Computed values

Formula & Space group & Case & Functional & Remark & E_bind (Al_Hf• + Zr_Hf× ⇌ (Al_Hf-Zr_Hf)•, positive if bound) [eV] \\
\hline
orthorhombic hafnium oxide & Pca21, No. 29 & zirconium substituting for hafnium complexed with aluminum substituting for hafnium & r2SCAN meta-GGA & the host may rearrange around Al_Hf(+1) & 0.05 \\